Task: estimate the r2SCAN+rVV10 result for RbHgCl3 [C2/m, monoclinic].
Answer: electron band mass 0.58 m_e

Task: estimate the r²SCAN result for Ag5Au4Al [P-1].
Answer: DOS at EF with SOC 0.27 per eV per atom

Q: What does r²SCAN give for Y10Si17 [Imm2, orthorhombic]?
A: The average QTAIM atomic volume of Y is 15.7 Å^3 and the average QTAIM atomic volume of Si is 22.3 Å^3.

Q: What does r²SCAN give for Ca3Al2Ge2 [Immm, orthorhombic]?
A: The PDOS(EF) of calcium 3d orbitals per eV per atom of Ca is 0.28, the PDOS(EF) of aluminum 3p orbitals per eV per atom of Al is 0.22, the PDOS(EF) of germanium 4s orbitals per eV per atom of Ge is 0.001 and the PDOS(EF) of germanium 4p orbitals per eV per atom of Ge is 0.13.